1. BaAgGa3 intermetallic [I4mm], (100) face, 6.7 Å thick: DFT (LDA) work function 3.16 eV
2. AuGa intermetallic [Pnma], (100) face, 12.1 Å thick: DFT-r2SCAN (remark: doubtful) density of states within about 0.2 eV of the Fermi level 0.313 states/eV per atom
3. calcium zinc oxide CaZn7O8 [P3m1], lithium-on-zinc substitution (LiZn) (site 1 of 3), 14.3% Li doping: DFT-r2SCAN lattice constant a 6.581 Å, lattice constant c 5.236 Å, mean distance from the doped site to its 4 nearest neighbours 2.026 Å, change in volume per atom -1.644 %
4. cinnabar-type HgSe [P3221], Ge substituting for Se, 1 in 12: HSE06+D3(BJ) (remark: doubtful: it includes the strain energy of another functional's geometry) substitution energy 2.16 eV
5. cadmium metastannate (CdSnO3) [Pnma], vanadium-on-tin substitution, 1 of 8 replaced: DFT-r2SCAN net spin moment of the cell 1 μB, largest spin moment on one atom 0.871 μB
6. RhCo2Ni3Al6 intermetallic [P4/mmm], neutral nickel-site vacancy (VNi) (site 1 of 2), 48-atom supercell, referenced to the pure elements: r2SCAN+rVV10 (remark: doubtful: it includes the strain energy of another functional's geometry) formation energy 1.35 eV
7. Zr2Pt2GaAl intermetallic [P-6m2], mercury-on-gallium substitution (HgGa), 1 of 6 replaced: PET-OMat-S (machine-learned potential) substitution energy 1.22 eV
8. BaLa2Zn3 intermetallic [P4/mmm], (101) face, 14.3 Å thick: DFT-PBEsol density of states within about 0.2 eV of the Fermi level 0.959 states/eV per atom
9. lead cadmium tin selenide PbCdSn2Se4 [C2/m]: DFT-r2SCAN elastic Debye temperature 205.5 K
10. Ga4Al4As7Sb [Cm], germanium-on-aluminum substitution (GeAl) (site 4 of 4), 1 of 8 replaced: DFT-r2SCAN substitution energy 1.97 eV
11. NiPS [Pca21]: HSE12s density of states within about 0.4 eV of the Fermi level 0.460 states/eV per atom
12. La2Y2Lu2O9 [P-3m1], Hf substituting for Y, 1 in 6: DFT-PBEsol (remark: doubtful: the cell isn't fully relaxed) substitution energy 1.66 eV
13. LaY4Ag intermetallic [P4/mmm]: MACE-MPA-0 (machine-learned potential) shear modulus (Hill average) 20.47 GPa, Young's modulus (Hill average) 52.55 GPa, elastic constant C11 73.60 GPa, elastic constant C12 19.14 GPa, elastic constant C13 32.34 GPa, elastic constant C33 50.74 GPa
14. FeAsO4 [C2], neutral As interstitial, 24-atom cell: DFT-HSE06 calculated widest gap near the Fermi level 1.590 eV, calculated gap between filled and empty levels 0.953 eV, net spin moment of the cell 1 μB, largest spin moment on one atom 3.937 μB
15. titanium germanide Ti2Ge [P4/nmm], (001) face, 14.2 Å thick: DFT-PBEsol surface energy 1.72 J/m2
16. TaW intermetallic [P-1], neutral tungsten-site vacancy (VW) (site 4 of 4), calculated in a cell of 32 atoms: SG4 density of states within about 0.4 eV of the Fermi level 0.824 states/eV per atom
17. Re2SSe3 [P-1], P substituting for Se (site 2 of 3), 1 in 18: rVV10 net spin moment of the cell 1 μB, largest spin moment on one atom 0.347 μB
18. ZrCo2Zn [P4/mmm], Mg substituting for Zn, 1 in 8: DFT-HSE06 substitution energy 0.30 eV
19. lanthanum yttrium thallium sulfide LaYTl2S4 [P2/m], neutral lanthanum-on-thallium antisite defect (LaTl) (site 1 of 2), 32-atom supercell, referenced to the pure elements: PET-OMat-S (machine-learned potential) formation energy -1.19 eV
20. cesium potassium rhodium fluoride Cs2KRhF6 [Fm-3m], (110) face, 9.6 Å thick: DFT-PBEsol surface energy 0.36 J/m2
21. Rh3AuZn4 [Pmmm], Li substituting for Zn (next to 4 Au and 4 Rh), 1 in 16: WC (remark: doubtful: it includes the strain energy of another functional's geometry) substitution energy 0.08 eV
22. delta-Pd2Al3, calcium-on-palladium substitution (CaPd), 1 of 18 replaced: DFT-PBEsol density of states within about 0.4 eV of the Fermi level 0.255 states/eV per atom
23. lead cadmium sulfide PbCd7S8 [Amm2], neutral cadmium-site vacancy (VCd) (site 3 of 4), calculated in a cell of 32 atoms: DFT-r2SCAN (remark: doubtful) net spin moment of the cell 0.111 μB, largest spin moment on one atom 0.022 μB
24. tantalum niobium titanium carbide Ta3Nb2TiC6 [P-1]: HISS density of states within about 0.4 eV of the Fermi level 0.258 states/eV per atom
25. Zr4Rh4SbAs3 [P-43m]: PET-MAD-S 1.6 (machine-learned potential) volume 19.3 Å³/atom
26. ZrGeO4 [I41/amd], (110) surface, 9.5 Å film: AM05 (remark: doubtful: it includes the strain energy of another functional's geometry) surface energy 1.06 J/m2
27. GeSi7 [Pmma], aluminum-on-silicon substitution (AlSi) (site 4 of 5), 1 of 28 replaced: DFT-r2SCAN lattice constant a 3.878 Å, lattice constant b 7.703 Å, lattice constant c 11.03 Å, mean distance from the doped site to its 4 nearest neighbours 2.440 Å, change in volume per atom 0.852 %
28. aluminum niobium carbide AlNbC2 [R-3m], (11-20) face, 7.8 Å thick: DFT-r2SCAN surface energy 2.95 J/m2
29. sodium lanthanum niobium oxide NaLa2NbO6 [R3], neutral niobium-on-lanthanum antisite defect (NbLa) (site 2 of 2), calculated in a cell of 30 atoms: DFT-HSE06 mean outward shift of the defect site's first shell of neighbours -0.288 Å, largest shift of a host atom 0.672 Å
30. La2MnReIn10 intermetallic [I4/mmm]: SevenNet-0 (machine-learned potential) formation energy -0.21 eV/atom
31. MgIn2SiO6 [I4/m]: rMS-RPBEl (remark: doubtful) hole mass (harmonic mean over directions) 2.337 m_e
32. InAl2AsSb2 [Imm2]: HISS calculated band gap 1.83 eV